Crystal, Symmetry, System, Method, Remark, Result
ScAg5, P4/mmm, "zinc-on-silver substitution (next to 9 Ag and 1 Sc), 1/20 substitution", GGA-PBEsol, -, N(E) within ~0.4 eV of EF 0.441 states/eV per atom
Be2Ge2PSb3, C2, -, r²SCAN, doubtful: the gap is so narrow that the bands may be inverted, hole eff. mass (directional harmonic avg.) 0.156 m_0